First-principles data

ScBiK₂Se₄ (space group P2/m) / r²SCAN shifted to the HSE06 gap + spin-orbit coupling / calculated absorption onset relative to the band gap: 0.14 eV / energy at which direct absorption first reaches 10 per micrometre: 2.50 eV / direct contribution to the absorption coefficient at 589 nm: 1.0 per μm / ideal solar cell efficiency for a 0.5 μm thick absorber with direct absorption only: 19.0 %
Bi₂Ba₅OS (space group P4/mmm) / r²SCAN shifted to the HSE06 gap + spin-orbit coupling / calculated absorption onset relative to the band gap: 0.11 eV / energy at which direct absorption first reaches 10 per micrometre: 1.67 eV / direct contribution to the absorption coefficient at 589 nm: 20 per μm / ideal solar cell efficiency for a 0.5 μm thick absorber with direct absorption only: 13.5 %
CsMgAs (space group P4/nmm) / r²SCAN+rVV10 shifted to the HSE06 gap / calculated absorption onset relative to the band gap: 0.27 eV / energy at which direct absorption first reaches 10 per micrometre: 2.92 eV / direct contribution to the absorption coefficient at 589 nm: 1.2 per μm / ideal solar cell efficiency for a 0.5 μm thick absorber with direct absorption only: 16.9 %
Sn₂Bi₂S₅ (space group P3̄m1) / r²SCAN shifted to the HSE06 gap + spin-orbit coupling / calculated absorption onset relative to the band gap: 0.19 eV / energy at which direct absorption first reaches 10 per micrometre: 1.06 eV / direct contribution to the absorption coefficient at 589 nm: 33 per μm / ideal solar cell efficiency for a 0.5 μm thick absorber with direct absorption only: 6.2 %
InPuSnBr6 (space group P-31c) / r²SCAN+rVV10 shifted to the HSE06 gap / calculated absorption onset relative to the band gap: 0.38 eV / energy at which direct absorption first reaches 10 per micrometre: 4.50 eV / direct contribution to the absorption coefficient at 589 nm: 0.00 per μm / ideal solar cell efficiency for a 0.5 μm thick absorber with direct absorption only: 7.1 %
Na₅Fe₂C₂O₁₄P₂ (space group Pm) / r²SCAN+U shifted to the HSE06 gap / calculated absorption onset relative to the band gap: 1.17 eV / energy at which direct absorption first reaches 10 per micrometre: 4.11 eV / direct contribution to the absorption coefficient at 589 nm: 0.014 per μm / ideal solar cell efficiency for a 0.5 μm thick absorber with direct absorption only: 2.7 %
Y₂LaK₃Te₆ (space group C2/m) / r²SCAN+rVV10 shifted to the HSE06 gap / calculated absorption onset relative to the band gap: 0.77 eV / energy at which direct absorption first reaches 10 per micrometre: 2.97 eV / direct contribution to the absorption coefficient at 589 nm: 0.00 per μm / ideal solar cell efficiency for a 0.5 μm thick absorber with direct absorption only: 5.0 %
Cs2Sr2NpS6 (space group C2/m) / r²SCAN+rVV10 shifted to the HSE06 gap / calculated absorption onset relative to the band gap: 0.15 eV / energy at which direct absorption first reaches 10 per micrometre: 2.10 eV / direct contribution to the absorption coefficient at 589 nm: 11 per μm / ideal solar cell efficiency for a 0.5 μm thick absorber with direct absorption only: 22.9 %